## TiNbSi4 [F222, orthorhombic], substitutional manganese on the titanium site, 1 in every 6 substituted
GGA-PBEsol results
ΔE_sub: 1.77 eV

## thortveitite-type Sc2Si2O7, substitutional antimony on the silicon site, 1 in every 6 substituted
SevenNet-0+D3(BJ) (machine-learned potential) results
ΔE_sub: 6.31 eV

## AgAlTe2 [I-42d], Ge substituting for Al, 1 in 10
r2SCAN+D3(BJ)-ATM results
remark: doubtful: it includes the strain energy of another functional's geometry
ΔE_sub: 1.96 eV

## Sn2S3Se [P3m1, trigonal], substitutional chlorine on the sulfur site (site 3 of 3), 1 in every 12 substituted
PET-OMat-S+D3(BJ) (machine-learned potential) results
ΔE_sub: -0.66 eV

## Mg4ZnO5 [R-3m, rhombohedral], substitutional chlorine on the oxygen site (site 3 of 3), 1 in every 20 substituted
GGA-PBEsol results
remark: doubtful: it includes the strain energy of another functional's geometry
ΔE_sub: 5.59 eV

## GeSi11 [P3m1, trigonal], substitutional indium on the germanium site, 1 in every 4 substituted
GGA-PBEsol results
ΔE_sub: 1.11 eV

## SnSb2S2Te2 [R3m, rhombohedral], substitutional selenium on the tellurium site (3-fold site), 1 in every 8 substituted
PW91 results
remark: doubtful: it includes the strain energy of another functional's geometry
ΔE_sub: -0.13 eV

## InGaAl2N4 [P-42m], Sn substituting for In, 1 in 4
RPBE+D3 results
remark: doubtful: it includes the strain energy of another functional's geometry
ΔE_sub: 1.13 eV